Computed values

At the RPBE level, a regular Si-N bond near the interface of Si3N4 on Si(001) (0.5 Å into the Si from interface 1, total charge 0, reaction: Si-N + H2O → Si-OH + H-N) (remark: one path at one site in one model; the start is hardly a minimum; not checked against measurements) shows an E_IS − E(site⁰) − E(H2O, gas) of 1.41 eV. According to r2SCAN+rVV10, an isolated slab with 4 metal-atom layers built from bulk ferroelectric Pca21 ZrO2 in the (011) orientation (polar c axis, OH⁻ groups added to the positive face and H⁺ ions to the negative face, 1 of each per 38 Å² surface cell) (remark: the same calculation in HSE06 missed its lab check; sensitive to the arrangement of H; the k-mesh can miss a band edge) has an ionisation energy from the bulk band edge (polarisation's positive face) of 7.16 eV and a bulk-referenced IP on the negative side of the polarization of 6.11 eV. At the B3LYP-D4/C-PCM with 12 explicit outer waters level, aqueous [Cd(C2H6O7P2)(H2O)4] (octahedral, singlet, ligand bound by 2 phosphoryl O, protonated at alcohol O and phosphoryl O ×2; ligand, in any protonation state: 1-hydroxyethane-1,1-diphosphonate) shows a mean cadmium–phosphoryl oxygen bond length of 2.313 Å, a d_avg(Cd–OH₂) of 2.347 Å, a number of H-bonds donated by the solute to the outer waters of 8 and a n_HB accepted from outer-shell waters of 8. At the HSE06 on r2SCAN geometries level, an O atom (neighbours Zn at 1.88 Å (which has 3 O), In at 2.10 Å (5 O), In at 2.17 Å (4 O); 4.32 Å from the defect) at an O vacancy holding one H (charge 0; as H on metal; the missing O was bonded to 1 In, 1 Ga and 1 Zn; nearest metals Zn at 1.7 Å, In at 2.0 Å, Ga at 2.4 Å, Ga at 3.4 Å and Ga at 3.6 Å) in amorphous InGaZnO4 (cooled at 3 K/ps) (remark: a learned potential made the glass; this form is never the stable one in HSE06) shows a s-projected atomic spin population (PAW sphere) of 0.009 electrons and a p spin population ρ_p inside the atom's PAW sphere of 0.072 electrons. At the r2SCAN+rVV10 level, tetragonal (P4mm) BaTiO3(001) sandwiched between VO2-terminated SrVO3(001) electrodes under short-circuit conditions (abrupt interfaces, cubic-phase perovskite SrVO3 strained to match a single-domain, BaO-terminated film of 17 cation planes) (remark: this method missed its lab check; carriers spilled into the film in r2SCAN+rVV10, so barriers and fields reflect a pinned band edge, not the interface; includes any change in the interface's bonding) shows a change in electron Schottky barrier height on polarization reversal (P away from minus toward the electrode) of 0.62 eV, a ferroelectric modulation of the electron barrier height after scaling to a thick film (polarisation away from minus towards the electrode) of 0.82 eV and an eff. screening length of 0.105 Å. At the PBEsol at r2SCAN's lattice level, C on Si's site next to Cl on C's site in 4H-SiC (P63mc) (4H polytype, charge +3, Cs symmetry) shows a mean separation of the defect's carbon atom from 3 neighbouring carbon atoms of 1.522 Å. At the r2SCAN+rVV10 level, polar orthorhombic (Pca21) ZrO2 with Al on 6.25% of the cation sites and compensating vacancies on 1.56% of the O sites (single-domain (001) epitaxial film at +2% in-plane biaxial strain, single Zr30Al2O63 SQS, 1 ∥ long axis, 3 ∥ polarization defined relative to the fluorite phase) (remark: not checked against measurements; the polar phase is strongly distorted) shows a d33,eff of a clamped film along the film normal of -4.58 pm/V. At the detailed balance with unit sticking on rev-vdW-DF2 level, CH2CHCHCCH2/NiSi(010) (Ni/Si-terminated, axis convention b < a < c) (remark: this method missed its lab check on binding energies) shows a log10 of the desorption rate constant in s⁻¹ at 200 °C of -15.3, a log10 of the desorption rate constant in s⁻¹ at 300 °C of -9.1 and a log10 of the desorption rate constant in s⁻¹ at 400 °C of -4.8. At the DFT-HSE06 level, H_i near the a-Al2O3/a-InGa3Zn2O8 interface (on the a-InGa3Zn2O8 side, 1.3 Å from interface 2, bonds: 1 O at charge +1, 1 Ga and 1 In at charge -1) (remark: one site in one model; shallow levels aren't counted) shows an equilibrium charge state over the entire bandgap of amorphous InGa3Zn2O8 of 1 e. At the DFT-PBEsol level, CoSi2 (Fm-3m) (fluorite-type structure, in shear on (111) along [-1-12], other stresses relaxed) shows a true shear stress at a shear strain of 1.4% of 0.82 GPa, a true shear stress at a shear strain of 3.5% of 1.95 GPa, a true shear stress at a shear strain of 7% of 3.58 GPa and a true shear stress at a shear strain of 10.5% of 4.83 GPa. According to binary-encounter-Bethe (BEB) theory on Hartree-Fock orbitals with an ωB97M-V threshold, gaseous SnMeBr2 (name: dibromo(methyl)tin) (remark: not checked against measurements) has a total EI cross section (70 eV) of 14.6 Å², a total EI cross section (100 eV) of 13.6 Å², a total EI cross section (200 eV) of 10.1 Å², a total EI cross section (500 eV) of 5.66 Å² and a total EI cross section (1000 eV) of 3.36 Å². At the DFT-HSE06 level, interstitial H in Si2N2O (Cmc21) (in its lowest form at each charge) (remark: not checked against measurements) shows a lowest principal value of the force dipole tensor at defect charge q = -1, Fermi level at the top of the valence band (positive when it dilates the crystal) of -0.2 eV, a P_2 (principal elastic dipole components ordered P_1 ≤ P_2 ≤ P_3, positive = expansive), q = -1, E_F = E_VBM of 4.0 eV and a P_1 in the -1 charge state for E_F = E_v (elastic dipole principal values ordered P_1 ≥ P_2 ≥ P_3, positive for dilatation of the crystal) of 11.0 eV. According to ωB97M-V//ωB97X-D3(BJ), the gas-phase reaction MoOCl4 + SiF(OSiH3)3 → MoOCl3F + SiCl(OSiH3)3 (second reactant: a molecular model of a fluoride; surface modeled: silica) has an Eckart tunneling correction factor for the highest transition state at 100 °C of 1, an Eckart tunneling correction factor for the highest transition state at 200 °C of 1, an Eckart tunneling correction factor for the highest transition state at 300 °C of 1 and an Eckart tunneling correction factor for the highest transition state at 400 °C of 1. At the r2SCAN-D4//ωB97X-D3(BJ) level, the gas-phase dissociative electron attachment e⁻ + nPrCOOH → CH3CH2CH2CO2⁻ + H (parent molecule: butyric acid) (remark: not checked against measurements) shows a 0 K thermochemical threshold energy of 1.30 eV. According to DFT-PBEsol, planar-constrained hexagonal h-ZnO with 16.7% of the cations replaced by Be (stress-free, Zn40Be8O48 SQS supercell, one configuration) (remark: not checked against measurements) has a lattice parameter a of 3.264 Å and a cell length c of 4.646 Å. At the harmonic transition-state theory on r2SCAN+rVV10//rev-vdW-DF2 level, the decomposition of surface-bound AlH2 to surface-bound AlH and hydrogen adatom on W(110) (remark: the same calculation in rev-vdW-DF2 missed its lab check on barriers) shows a log10(k_f/s⁻¹) at 200 °C of 12.7, a log10(k_f/s⁻¹) at 300 °C of 12.8, a log10(k_f/s⁻¹) at 400 °C of 12.9 and a log10 of the backward rate constant in site⁻¹ s⁻¹ at 300 °C and unit coverages of 10.8. According to scalar-relativistic CCSD(T), a single gas-phase pair of neutral F and Ir atoms (lowest-energy electronic solution found, classical scattering integral over the repulsive part of the pair potential, energy as E_CM) (remark: not checked against measurements) has a transport cross section at 100 eV of 3.01 Å², a transport cross section at 300 eV of 1.87 Å², a transport cross section at 1000 eV of 1.00 Å² and a transport cross section at 3000 eV of 0.496 Å². According to r2SCAN + Landauer transport, W on the Si sublattice at the (011) twin in C54 TiSi2 (solute density 0.88 per nm², axis labels chosen so that a < b < c) (remark: this method missed its lab check on pure metals' clean boundaries; may not be converged) has a solute-induced increase in specific grain boundary resistance of 0.237 fΩ m², an AR of 1.06 fΩ m², a mean electron reflection probability of 39.4 % and a conductance per area from the Landauer formula of 0.3706 ×10¹⁵ S/m². At the DD-PBE0 level, N on O's site in amorphous In-Ga oxide (In:Ga = 1:1) (at an O site originally bonded to Ga at 1.85 Å, Ga at 1.88 Å, Ga at 2.04 Å, Fermi level at the conduction band minimum, against ½N2 and ½O2) (remark: a learned potential made the glass; not checked against measurements, and a related check on crystals missed; a single hole may be bound too weakly; one site in one model) shows a ΔE_f (charge 0) of 4.60 eV. According to RPBE ΔSCF on r2SCAN+rVV10 geometries, a surface Ru atom (bonded to 6 Al and 4 Ru, and to N of the adsorbate; 0.1 Å above the adsorbate-free surface's top heavy atom) beside reacted Sn(NMe2)4 (split into C6H18N3Sn (on Al and Ru) and C2H6N (on Al and Ru)) on bare RuAl(110) (coverage 1.00 per nm²) (remark: its lab check passed, but had no case like this; other products may be lower) has a Ru 3d5/2 binding energy shift relative to the substrate peak of 0.05 eV. At the TASK on r2SCAN geometries level, heavily tin-doped β-Ga2O3 (C2/m) with dopants occupying 8.33% of the gallium sites (3.2×10²¹ atoms/cm³) (ordered array of neutral impurities, 6 nearest-neighbor O, pure host's r2SCAN lattice, local symmetry C_s, spin-orbit coupling neglected) (remark: not checked against measurements) shows an E_F − E_C (undoped host with the same number of electrons in jellium) of 1.837 eV. At the DFT-r2SCAN level, one F atom replacing one O atom in amorphous In-Ga-Zn oxide (In:Ga:Zn atomic ratio 3:1:1) (O site initially coordinated by four In (2.12, 2.24, 2.34, 2.37 Å), Fermi level at the CBM, chemical potentials from ½F2 and ½O2) (remark: a learned potential made the glass; not checked against measurements; one site in one model; the ion has left its site, so it's more like an interstitial near a neutral vacancy; in a larger cell the conduction band may take its electrons) shows a ΔE_f (charge -1) of 0.76 eV. According to harmonic transition-state theory on rev-vdW-DF2, the surface reaction Al(CH3)Cl_ads → AlCl_ads + CH3_ads at the Al/Ir-terminated (110) surface of IrAl (remark: this method missed its lab check on barriers; no saddle was found on the path) has a log10(k_f/s⁻¹) at 200 °C of 8.8, a log10(k_f/s⁻¹) at 300 °C of 9.5, a log10(k_f/s⁻¹) at 400 °C of 10.0 and a log10 of the backward rate constant in site⁻¹ s⁻¹ at 300 °C and unit coverages of 8.3. According to vdW-DF2, atomic fluorine on the bare Ni(111) surface (1.20 adsorbates per nm²) has a shortest bond from adsorbate F to surface Ni of 2.09 Å. At the harmonic transition-state theory on optB88-vdW//rev-vdW-DF2 level, the reaction Al(CH2CHCH2)I* → Al(CH2CHCH2)* + I* on Al/Co-terminated CoAl(110) (remark: the same calculation in rev-vdW-DF2 missed its lab check on barriers) shows a log10(k_f/s⁻¹) at 200 °C of 11.2, a log10(k_f/s⁻¹) at 300 °C of 11.4, a log10(k_f/s⁻¹) at 400 °C of 11.5 and a log10 of the backward rate constant in site⁻¹ s⁻¹ at 300 °C and unit coverages of 8.4. At the DFT-PBEsol level, polar orthorhombic (Pca21) HfO2 with Ba on 3.12% of the cation sites and compensating vacancies on 1.56% of the O sites (epitaxial constraint: polar phase (001), biaxial strain +2%, orientation of lowest energy for this phase, 1 SQS, Hf31BaO63) (remark: not checked against measurements) shows a computed VBM–CBM gap (counting any defect levels) of 3.9 eV. At the transition-state theory on rev-vdW-DF2//r2SCAN+rVV10 level, the reaction O-H* + HfCpCl3 → O-Hf(C5H5)Cl2* + HCl (HfCpCl3 = trichloro(cyclopentadienyl)hafnium) on β-phase Si3N4(0001) covered by 6.0 OH and 6.0 NH per nm² (10 Pa gas pressure, 1.50 nm² cell) (remark: this method missed its lab check on sticking probabilities; includes a surface proton's move; the slab has a lower form) shows a log10(net TOF / s⁻¹) at 150 °C, without competing reactions of -2.2, a log10(net TOF / s⁻¹) at 250 °C, without competing reactions of -2.2, a log10(net TOF / s⁻¹) at 350 °C, without competing reactions of -2.1 and a log10(net TOF / s⁻¹) at 450 °C, without competing reactions of -2.0. According to HSE06 + Boltzmann transport with a constant mean free path, SrZn11 (I41/amd) (r2SCAN structure) (remark: the same calculation in r2SCAN missed its lab check; the mean Hall coefficient's sign depends on the scattering that is assumed) has an ordinary low-field Hall coefficient R_H for B ∥ a at 295 K (negative for electrons) of 2.98 ×10⁻¹⁰ m³/C, a low-field ordinary R_H (295 K, H ∥ c) of -0.435 ×10⁻¹⁰ m³/C and an ordinary Hall coefficient R_0 in the weak-field limit at 295 K, averaged over directions (negative for electron-like carriers) of 1.84 ×10⁻¹⁰ m³/C. According to r2SCAN + T-matrix and Boltzmann transport, Au on the Zn site (Au_Zn) in wurtzite ZnO (off-centre Au configuration, q = -1, n_def = 1 × 10^20 cm^-3, phonon–electron scattering omitted) (remark: this method missed its lab check on dopants that give free carriers; the defect's scattering is probably a little low; the longest shear waves are probably too slow) has a mean phonon-defect scattering rate τ⁻¹ at 0.5 THz from the force-constant perturbation V_K alone of 0.054 ns⁻¹ and a mean phonon-defect scattering rate τ⁻¹ at 1 THz from the force-constant perturbation V_K alone of 0.78 ns⁻¹. At the r2SCAN+rVV10 level, Ru(0001), with a quarter layer of O in hcp hollows (2×2), after adsorbing 4.0 Cl per nm² (1.01 nm² cell) (remark: a rebuilt layer, which a real surface needn't reach; this method missed its lab check on level shifts) shows a work function (WF) of 5.31 eV and a Δφ vs. the unmodified surface of 0.03 eV. At the DFT-r2SCAN level, HfO2 in the polar orthorhombic phase (space group Pca2_1, No. 29) with uncompensated V_O on 3.12% of O sites ((001) layer strained +2% along both in-plane axes, Hf32O62 cell, single ferroelectric domain, long axis labeled 1, polarized along axis 3 relative to the fluorite structure) (remark: not checked against measurements) shows a d33,eff of a clamped film along the film normal of -6.29 pm/V. At the CCSD(T) with measured sublimation enthalpies and rev-vdW-DF2's formation energy of the solid level, the reaction 3 Ir(CH2CHCH2)(CO)3(g) + 5 SiH3N(CH3)2(g) → Ir3Si5(s) + 3 CH3CHCH2(g) + 5 CH3NCH2(g) + 9 CO(g) + 17/2 H2(g) shows a reaction enthalpy at 298 K of 2.86 eV.